First-principles data

## VN (Fm-3m), cleavage on the (110) plane, cut between atomic planes 1.45 Å apart, with V and N outermost on both sides
r²SCAN results
remark: in r2SCAN the structure is unstable, or nearly so, even before it's strained
areal density of broken bonds: 33.7 per nm²
constrained (uniaxial-strain) modulus M normal to the plane: 565 GPa

## HfS2 (hafnium disulfide) (No. 164), brittle cleavage parallel to the (10-10) crystallographic plane, 1T, interplanar spacing at the cut 1.05 Å, S outermost on both halves
r²SCAN+rVV10 results
areal density of broken bonds: 9.4 per nm²
constrained (uniaxial-strain) modulus M normal to the plane: 154 GPa

## Mg (P63/mmc), cleavage on the (11-20) plane, cut between atomic planes 1.59 Å apart
r²SCAN results
areal density of broken bonds: 42.4 per nm²
constrained (uniaxial-strain) modulus M normal to the plane: 71 GPa

## Cu3Pd (No. 221), brittle cleavage parallel to the (100) crystallographic plane, L12, cleavage-plane spacing 1.84 Å, Cu-terminated on one side and Cu+Pd-terminated on the other
r²SCAN results
areal density of broken bonds: 59.4 per nm²
constrained (uniaxial-strain) modulus M normal to the plane: 208 GPa

## SiO2 (silica) (No. 152), brittle cleavage parallel to the (01-12) crystallographic plane, α-quartz, O/Si termination pair, cut between layers 0.23 Å apart
r²SCAN results
remark: the indices depend on the axes' setting, which may be turned 180° about c from the usual one
areal density of broken bonds: 8.1 per nm²
constrained (uniaxial-strain) modulus M normal to the plane: 125 GPa